{"compound": "silicon diselenide (SiSe2)", "space_group": "#14", "system": "Mn on the Si site, site 4e at 0.12 0.06 0.12", "method": "HSE06 hybrid DFT", "transition level above valence band (0/-1) [eV]": 1.02, "transition level below conduction band (0/-1) [eV]": 2.23, "transition level above valence band (-1/-2) [eV]": 2.23, "transition level below conduction band (-1/-2) [eV]": 1.02}